DFT results

[r2SCAN ΔSCF on r2SCAN+rVV10 geometries] hydroxylated m-HfO2(-111) slab with 2.3 singly coordinated and 2.3 bridge-bonded OH groups per nm² of surface, surface Hf atom (bonded to 6 O, and to O of the adsorbate; 1.8 Å below the adsorbate-free surface's top heavy atom) beside the adsorbed product of the step O-MoF5* + H2O → O-MoF4(OH)* + HF (earlier: MoF6 binds at O-H and loses F as HF), at a coverage of 0.76/nm² (remark: its lab check passed, but had no case like this; its calibration, in a metal, may not carry over; the product may have lower forms; less sure for a transition metal in a compound): Hf 4f7/2 binding energy (referenced to the vacuum level of the adsorbate-free surface, calibrated to one measured line) = 21.49 eV
[r2SCAN ΔSCF on r2SCAN+rVV10 geometries] am-SiO2 with a surface OH concentration of 4.1 per nm², Hf atom (in a molecule with no bond to the surface; bonded to 12 C) of intact adsorbed HfCp2Me2, at a coverage of 0.69/nm² (remark: its lab check passed, but had no case like this; one small patch, and a learned potential made the glass; the surface is metastable, as it has a lower form; its calibration, in a metal, may not carry over; less sure for a transition metal in a compound): Hf 4f7/2 binding energy (referenced to the vacuum level of the adsorbate-free surface, calibrated to one measured line) = 20.79 eV